First-principles data

PBEsol predicts that the Co-Pt-Ni compound CoPt₂Ni in Cmmm (+2% isotropic strain within the (010) plane) has a unit cell dimension a of 5.453 Å, a b-axis lattice constant of 7.049 Å, a c-axis lattice parameter of 2.724 Å, a crystallographic density Dx of 16.11 g/cm3, an average distance from each atom to its closest neighbor of 2.611 Å and a shortest Pt–X distance (X in the first shell) of 2.611 Å.

revPBE predicts that Mg₂HgSTe₂ in P3m1 has a calculated electronic band gap of 0.81 eV.

PBE predicts that PtCo3SiS2 in R-3m (at 20 GPa) has a calculated electronic band gap of 0.00 eV.

TPSS gives Au3Cd in Fm-3m a density of states N(E) averaged over approximately EF ± 0.2 eV of 0.276 states/eV per atom.